Calculations on ZrTiSnS6 (P1) with r2SCAN+D3(BJ) yield a m_h* (harmonic average over directions) of 0.911 mₑ. With r2SCAN, we obtain for InAuO₂ (R3̄m) (remark: doubtful: the gap is so narrow that the bands may be inverted) a m_h* (harmonic average over directions) of 0.513 mₑ. With PBEsol, we obtain for Sn₃TiSc₂Na₂O₁₂ (R3) (remark: doubtful) a m_h* (harmonic average over directions) of 4.589 mₑ. Calculations on LiInF3 (P-1) with r2SCAN yield a m_h* (harmonic average over directions) of 1.476 mₑ. Calculations on In2PSb (I-42d) with r2SCAN yield a m_h* (harmonic average over directions) of 0.080 mₑ, a G_H of 28.03 GPa, a polycrystalline Young's modulus (Hill) of 71.79 GPa, a single-crystal elastic constant C11 of 79.71 GPa, a single-crystal elastic constant C12 of 41.79 GPa and a single-crystal elastic constant C13 of 42.30 GPa. With r2SCAN, we obtain for a 2D form of ZrBrCl (R3m) (3-layer) a m_h* (harmonic average over directions) of 0.451 mₑ. With mTASK, we obtain for MgHgS2 (Cm) a m_h* (harmonic average over directions) of 0.872 mₑ. With SCAN+rVV10, we obtain for Mg₆Se₄TeS (Cm) a m_h* (harmonic average over directions) of 0.586 mₑ and an enthalpy of mixing ΔH_mix from the P3m1 end members Mg₃Se₂Te and Mg₃Se₂S of 2.389 meV/atom. With r2SCAN+rVV10, we obtain for a 2D form of ordered MoSSe₀.₅Te₀.₅ (C2/m) (2-layer) a m_h* (harmonic average over directions) of 2.335 mₑ. With rev-vdW-DF2, we obtain for NiSe₆F₂ (C2/m) a m_h* (harmonic average over directions) of 0.717 mₑ. Calculations on Zn6Sb3AsO12 (Pc) with HSE06 (remark: doubtful) yield a m_h* (harmonic average over directions) of 5.076 mₑ. Calculations on ordered SrTe₂.₅Se₀.₅ (Cmm2) with PBEsol yield a m_h* (harmonic average over directions) of 0.632 mₑ, a G_H of 20.29 GPa, a polycrystalline Young's modulus (Hill) of 50.92 GPa, a maximum phonon frequency at Γ (simulation cell) of 188.5 cm-1, a median energy of optical excitations of 2.323 eV and an enthalpy of mixing ΔH_mix from the P4̄21m end members SrTe₃ and SrSe₃ of 36.40 meV/atom.